compound	symmetry	theory	remark	result
Cd₃HgSe₆Zn₂	Cm, monoclinic	GGA-PBEsol	-	volume 26.3 Å³/atom
Mg8Ni3Rh	C2/m	r²SCAN	-	formation energy -0.16 eV/atom
Zn2Hg2Se2STe	Pm	Stillinger-Weber (force field)	-	shear modulus (Hill average) 24.99 GPa; Young's modulus (Hill average) 66.39 GPa; highest zone-centre vibration of the computed cell 403.9 cm⁻¹; energy of mixing from Hg4Se2STe and Zn4Se2STe in the Pm structure 7.344 meV/atom; Poisson's ratio (Hill average) 0.329; longitudinal speed of sound in a polycrystal 3.793 km/s
Nb4TaMo3	P4/mmm	GGA-PBEsol	without LO-TO splitting	highest zone-center phonon frequency 255 cm-1
NbRu₃Ta	Cmcm, orthorhombic	r²SCAN	-	density of states within about 0.2 eV of the Fermi level 0.607 states/eV per atom
SrCa5O6	C2/m	GGA-PBEsol	-	volume 14.1 Å³/atom
In2Al2PSb3	R3m	PET-OMat-S (machine-learned potential)	without LO-TO splitting	highest zone-center phonon frequency 402 cm-1
Na4Be4As3P	Imm2	r²SCAN	doubtful	mean electron effective mass 0.56 m_e